Calculated properties

Crystal & Space group & Method & Plasma frequency [eV] & rms Fermi velocity ⟨v_F²⟩^(1/2) [×10⁵ m/s] & Resistivity–mean free path product (ρλ) [×10⁻¹⁶ Ω m²] & Smallest principal plasma frequency [eV] & ħω_p (max) [eV] & Resistivity–mean free path product along the best axis [×10⁻¹⁶ Ω m²] \\
\hline
CaCu$_2$Si & Cmcm, no. 63 & r2SCAN meta-GGA & 4.33 & 5.53 & 15.7 & 3.13 & 4.91 & 12.6 \\